{"compound": "TaTiWMo", "space_group": "F-43m", "method": "HISS", "DOS near EF (about ±0.2 eV) [states/eV per atom]": 1.020, "mean Fermi velocity ⟨vF⟩ [10⁵ m/s]": 6.087}
{"compound": "A15 V3Au", "space_group": "Pm-3n", "method": "DFT-LDA", "remark": "without LO-TO splitting", "highest Γ-point phonon frequency [cm-1]": 249}
{"compound": "Ta2SiC", "space_group": "P6_3/mmc, #194", "method": "r2SCAN meta-GGA", "room-temperature resistivity [μΩ-cm]": 18.6}
{"compound": "Ni3Y2P4", "space_group": "P-4m2, #115", "method": "DFT (PBEsol)", "B0 [GPa]": 148}
{"compound": "ZnNiLaGe", "space_group": "R3m, #160", "method": "r2SCAN meta-GGA", "bulk resistivity × MFP, basal plane [10⁻¹⁶ Ω m²]": 13.11, "ρ0λ along c [10⁻¹⁶ Ω m²]": 18.56}
{"compound": "HfPtS4", "space_group": "P-3m1", "method": "r2SCAN+rVV10", "volume per atom [A^3/atom]": 20.6}
{"compound": "AgSrGe3", "space_group": "I4mm, #107", "method": "SevenNet-0 (machine-learned potential)", "B0 [GPa]": 56}
{"compound": "GaMg5", "space_group": "R32, #155", "method": "DFT (PBEsol)", "room-temperature resistivity [μΩ-cm]": 10.9}
{"compound": "MgCdTe2", "space_group": "P-4m2", "method": "M05", "computed VBM–CBM gap [eV]": 3.37}
{"compound": "Mo3S5Se", "space_group": "P3m1, #156", "method": "GFN1-xTB (tight binding)", "remark": "doubtful: it relaxed to a cell whose proportions differ from the given one's by over 8%", "B0 [GPa]": 51}
{"compound": "Zn2La4SrBaO10", "space_group": "I422, #97", "method": "SevenNet-l3i5 (machine-learned potential)", "polycrystalline shear wave velocity [km s⁻¹]": 2.824, "θD^el [K]": 376.7}
{"compound": "K2CN2", "space_group": "C2/m, #12", "method": "r2SCAN meta-GGA", "static k value": 6.4}